DFT results

According to r2SCAN, a Li$_{Zn}$ center in Cu$_3$Mg$_2$Zn [P6$_3$/mmc, hexagonal] (1/6 substitution) has a substitution energy of 0.5 eV.

At the PBEsol level, La$_2$NiO$_6$Ti(11-20) surface [R-3, rhombohedral] (slab thickness = 5.6 Å) (remark: not the ground state) shows a largest spin moment on one atom of 1.458 μB.

At the PBEsol level, Rh$_5$ScTi$_4$ [P4/mmm, tetragonal] shows a formation energy of -0.8 eV per atom.

At the PBEsol level, the (10-10) surface of Sc4PdCu2Ga [R-3m] (4.0 Å film) shows a surface energy of 1.6 J/m².

According to r2SCAN, Ga$_5$Sr(11-20) surface [P6/mmm, hexagonal] (slab thickness = 6.8 Å) has a mean distance to the nearest neighbour of 2.761 Å, a distance between the film's outermost nuclei of 4.509 Å and a shortest distance between two atoms of 2.563 Å.

According to HSE06, a (100) film of MoNb$_8$V$_2$ (slab thickness of about 8 Å, indexed in the ordered cell, V atoms nearest the surface replaced with W) has a calculated band gap of 0.0 eV.

At the AM05 level, Al$_2$InN$_5$Sc$_2$(010) surface [Imm2, orthorhombic] (slab thickness = 8.8 Å) (remark: doubtful: it includes the strain energy of another functional's geometry) shows a surface energy of 1.1 J/m².

At the HSE06 level, a neutral C vacancy (site 2 of 3) in Ti4VAl2C3 [R3m] (40-atom cell, from the pure elements) (remark: doubtful: it includes the strain energy of another functional's geometry) shows a formation energy of 2.6 eV.